Computed values

## In2Ga2P3As in Amm2
GGA-PBEsol results
directional harmonic mean hole mass ⟨1/mh*⟩⁻¹: 0.119 m₀